{"compound": "Co4VO6(PO4)", "space_group": "C2", "method": "r2SCAN+U", "calculated density [g/cm^3]": 4.38, "E_hull (compound itself excluded from the hull) [meV per atom]": 52}
{"compound": "nickel vanadium chloride (NiV2Cl6)", "space_group": "C2/m", "method": "r2SCAN+U", "calculated density [g/cm^3]": 3.08, "E_hull (compound itself excluded from the hull) [meV per atom]": 3}
{"compound": "radium rhodium copper hydride (RaRhCuH6)", "space_group": "P312", "method": "r2SCAN", "calculated density [g/cm^3]": 6.11, "crystal binding energy relative to isolated atoms [eV atom⁻¹]": 3.07}
{"compound": "Cu2Ge2MoTe5", "space_group": "P1", "system": "ISPIN = 1", "method": "r2SCAN+rVV10", "calculated density [g/cm^3]": 6.43, "crystal binding energy relative to isolated atoms [eV atom⁻¹]": 3.61, "density of states at the Fermi level [per eV per atom]": 0.171}
{"compound": "intermetallic ZrTiZn4", "space_group": "F-43m", "method": "r2SCAN", "calculated density [g/cm^3]": 7.07, "E_hull (compound itself excluded from the hull) [meV per atom]": -5, "crystal binding energy relative to isolated atoms [eV atom⁻¹]": 3.05, "density of states at the Fermi level [per eV per atom]": 0.37}
{"compound": "lanthanum titanium vanadium oxide (LaTiVO6)", "space_group": "P-1", "method": "r2SCAN+rVV10", "calculated density [g/cm^3]": 4.85, "E_hull (compound itself excluded from the hull) [meV per atom]": 38, "crystal binding energy relative to isolated atoms [eV atom⁻¹]": 6.76}
{"compound": "chalcopyrite-type zinc tin antimonide", "method": "r2SCAN+rVV10", "calculated density [g/cm^3]": 5.72, "crystal binding energy relative to isolated atoms [eV atom⁻¹]": 2.77, "lab value": "density = 5.752 g/cm³ (chalcopyrite, X-ray)"}
{"compound": "copper osmium oxide (Cu3Os4O12)", "space_group": "Im-3", "method": "r2SCAN+U", "calculated density [g/cm^3]": 9.38, "E_hull (compound itself excluded from the hull) [meV per atom]": 20, "density of states at the Fermi level [per eV per atom]": 0.44}
{"compound": "TbTiVN4", "space_group": "Pna21", "method": "r2SCAN", "calculated density [g/cm^3]": 5.68, "E_hull (compound itself excluded from the hull) [meV per atom]": -2}
{"compound": "GeTcO3", "space_group": "R-3", "method": "r2SCAN", "calculated density [g/cm^3]": 5.05, "E_hull (compound itself excluded from the hull) [meV per atom]": 131, "crystal binding energy relative to isolated atoms [eV atom⁻¹]": 5.19}
{"compound": "BaGe2O4", "space_group": "Pna2_1", "method": "r2SCAN", "calculated density [g/cm^3]": 4.47, "E_hull (compound itself excluded from the hull) [meV per atom]": 78, "crystal binding energy relative to isolated atoms [eV atom⁻¹]": 5.13}
{"compound": "HfSbSe4", "space_group": "C2/m", "system": "ISPIN = 1", "method": "r2SCAN+rVV10", "calculated density [g/cm^3]": 6.34, "crystal binding energy relative to isolated atoms [eV atom⁻¹]": 4.24}